## L12 Ni3Sn (Pm-3m), Ru substituting for Sn, 1 in 8
DFT (PBEsol) results
substitutional energy: 1.90 eV

## B20 CoSi (P213), Be substituting for Co, 1 in 16
HSE06 hybrid DFT results
remark: doubtful: it includes the strain energy of another functional's geometry
substitutional energy: 1.44 eV

## SrCuAl2 (R-3m), Ca-for-Sr substitution, 1-in-8 replacement
r2SCAN meta-GGA results
substitutional energy: 0.05 eV

## FrLiHgSe2 (I-4m2), Bi-for-Se substitution, 1-in-10 replacement
DFT-LDA results
remark: doubtful: it includes the strain energy of another functional's geometry
substitutional energy: 2.16 eV

## HfCo4Ag (F-43m), Cu-for-Ag substitution, 1-in-4 replacement
vdW-DF-cx results
remark: doubtful: it includes the strain energy of another functional's geometry
substitutional energy: -0.18 eV

## Ta2Si (I4/mcm), W-for-Si substitution, 1-in-8 replacement
AM05 results
remark: doubtful: it includes the strain energy of another functional's geometry
substitutional energy: 3.53 eV

## CaSO4 (P6422), Se-for-S substitution, 1-in-6 replacement
r2SCAN+D3(BJ) results
substitutional energy: 3.73 eV

## ScZr5Zn4 (P4/mmm), Hg-for-Zn substitution (site 1 of 2), 1-in-16 replacement
DFT (PBEsol) results
remark: doubtful: it relaxed to a cell whose proportions differ from the given one's by over 8%
substitutional energy: 0.01 eV

## Ga3Al5As7Sb (Cm), Si-for-Ga substitution (site 2 of 3), 1-in-6 replacement
r2SCAN meta-GGA results
remark: doubtful
substitutional energy: 1.69 eV

## CuCr2Te4 (I41/amd), Bi-for-Cu substitution, 1-in-4 replacement
DFT-LDA results
remark: doubtful: it includes the strain energy of another functional's geometry
substitutional energy: 1.23 eV

## SnSbTe3 (P21/m), Si-for-Sb substitution, 1-in-8 replacement
r2SCAN+rVV10 results
substitutional energy: 0.67 eV

## Hf2TiS4Se2 (P-3m1), Br-for-Se substitution, 1-in-8 replacement
PET-MAD-S 1.6+D3(BJ) (machine-learned potential) results
substitutional energy: -0.54 eV

## Cr4AuGeC2 (P-6m2), Mo-for-Cr substitution (site 2 of 2), 1-in-16 replacement
r2SCAN meta-GGA results
remark: doubtful: the cells may be in different spin or electronic states, so their differences needn't come from the stated change
substitutional energy: -3.80 eV

## Mg3NbCo8 (P3m1), Cd substituting for Mg (next to 12 Co, 3 Mg and 1 Nb), 1 in 9
r2SCAN+rVV10 results
remark: doubtful: it includes the strain energy of another functional's geometry
substitutional energy: 0.30 eV

## Ti2Ni (Fd-3m), Ga-for-Ni substitution, 1-in-8 replacement
MACE-MPA-0 (machine-learned potential) results
substitutional energy: -0.11 eV

## MnTiF6 (Fm-3m), O-for-F substitution, 1-in-24 replacement
r2SCAN+rVV10 results
substitutional energy: 1.94 eV

## ZnWO4 (P2/c), Si substituting for Zn, 1 in 4
DFT (PBEsol) results
substitutional energy: 0.08 eV

## SrGa2Al (Pnma), Sn-for-Al substitution, 1-in-8 replacement
r2SCAN meta-GGA results
substitutional energy: 0.04 eV

## Fe4CoPt3 (C2/m), Ag-for-Pt substitution (next to 4 Co and 8 Fe), 1-in-12 replacement
MACE-MPA-0 (machine-learned potential) results
substitutional energy: 1.73 eV

## Y2BiO2 (I4/mmm), S-for-O substitution, 1-in-10 replacement
r2SCAN+D3(BJ)-ATM results
substitutional energy: 4.89 eV

## AgCu3Zn4 (P4/mmm), Au-for-Cu substitution (site 3 of 3), 1-in-12 replacement
HSE06 hybrid DFT results
remark: doubtful: it includes the strain energy of another functional's geometry
substitutional energy: -0.27 eV

## Mg2Cu3P (P63/mmc), Cd-for-Mg substitution, 1-in-12 replacement
r2SCAN meta-GGA results
substitutional energy: 0.66 eV

## PbZnSe2 (P63mc), Ga-for-Pb substitution, 1-in-8 replacement
DFT-LDA results
remark: doubtful: it includes the strain energy of another functional's geometry
substitutional energy: 0.63 eV

## MoSi2-type Au2Al (I4/mmm), Sb substituting for Al, 1 in 9
DFT (PBEsol) results
substitutional energy: 1.78 eV